a free-standing (111) film of 5 cation layers cut from polar orthorhombic (Pca21) HfO2, polar axis c, with 2 H2O taken up on each face per 45 Å² cell by r2SCAN on r2SCAN+rVV10 geometries (remark: not checked against measurements; includes the effect of the field from its faces' net charge) → excess energy per surface area (mean of both faces, relative to the crystal and free H2O at 0 K) 0.474 J/m², energy relative to the bulk monoclinic (P21/c) phase and free H2O at 0 K 194.7 meV per cation
a free-standing (100) film of 4 cation layers cut from cubic (Fm-3m) ZrO2, bare by PBEsol in Quantum ESPRESSO on r2SCAN+rVV10 geometries (remark: not checked against measurements; the film left that phase as it relaxed, and what it became depends on the search) → excess energy per surface area (mean of both faces, relative to the crystal) 1.188 J/m²